Simulation summary

thermal ALD of CoSi2 on Si-terminated CoSi2(111) from CoH(PF3)4, then Si2H6 (doses: 10 Pa for 2 s then 100 Pa for 10 s, with 5 s purges) was studied in a mean-field microkinetic model on RPBE//rev-vdW-DF2 (worse than guessing on published processes) (remark: this model missed its lab check; growth from the precursor alone may be false; no growth of CoSi2; that may be false, as this functional puts deposition too far uphill), where its net Co gain per ALD cycle at a substrate temperature of 400 °C equals 0.00 atoms/nm² and its net Si gain per ALD cycle at a substrate temperature of 400 °C equals 0.00 atoms/nm².